DFT results

a-InGaZnO4 (cooling rate 3 K/ps), O atom (bonded to 1 In, 2 Ga and 1 Zn; 3.18 Å from the defect) at interstitial H (charge +1; as a hydroxyl; nearest metals Zn at 2.3 Å, In at 2.7 Å, In at 2.7 Å, In at 2.8 Å and Zn at 3.0 Å) | DFT-r2SCAN (remark: such values missed their lab check; a learned potential made the glass) | electric quadrupole coupling constant C_Q of the O-17 nucleus 3.43 MHz | asymmetry parameter η of the electric field gradient tensor 0.33